compound; symmetry; functional; remark; formation energy from the elements [eV atom⁻¹]
MgCdB₄C₄; P2/m, monoclinic; SOGGA; -; 0.13
ScSi₂TaO₈; I4̄m2, tetragonal; HSE06; doubtful: it includes the strain energy of another functional's geometry; -3.08
AgHf2Ti; P4/mmm; RPA@r²SCAN; -; -0.01
W₂Mo; P4/mmm, tetragonal; MACE-MPA-0 (machine-learned potential); -; 0.00
K₂MoF₅; P4/mmm, tetragonal; r2SCAN; "not the ground state; doubtful: two programs disagree under PBEsol"; -2.80
LiAgTe; F-43m; r2SCAN; -; -0.65
In₃P₂As; P6₃mc, hexagonal; HSE06; doubtful: it includes the strain energy of another functional's geometry; -0.33
Ag₂CdO₄; I4₁/a, tetragonal; PBEsol; -; -0.41
CdPbPAs; R3m; r2SCAN; -; -0.02
B₇As₂Sb₅; R3m, rhombohedral; r2SCAN; -; 0.25
ReMn₂Ga; Fm3̄m, cubic; MACE-MPA-0 (machine-learned potential); -; -0.04
NiAuIn₂; P3̄m1, trigonal; PBEsol; -; -0.18
K₂GeCl₆; I4/m, tetragonal; PBEsol; -; -1.44
BaAgSbSe₃; P2₁/m, monoclinic; SevenNet-l3i5 (machine-learned potential); -; -0.82
Y₃In₃ZrTe₈; R3̄m, rhombohedral; HSE06; doubtful: it includes the strain energy of another functional's geometry; -1.13
AuCuHgGeS₄; I4̄, tetragonal; HSE06; -; -0.27
CdZn₃S₂Te₂; Pm, monoclinic; LDA; -; -0.53
Sn₃Ge₂Si₇; Cm, monoclinic; HSE06; -; 0.12
PtZr₂S₃Se₃; P3m1, trigonal; r²SCAN+D3(BJ); -; -1.30
Pb₅SSe₄; C2/m, monoclinic; PET-MAD-S 1.6 (machine-learned potential); -; -0.69
Hf3VO8; Immm; HSE06; -; -3.30
AlYGaSn; Pmmm, orthorhombic; MACE-MPA-0 (machine-learned potential); -; -0.45
Zn₂Ge; Fm3̄m, cubic; r2SCAN; -; 0.08
BeZn₂CdSe₄; P4̄2m, tetragonal; r2SCAN; -; -0.81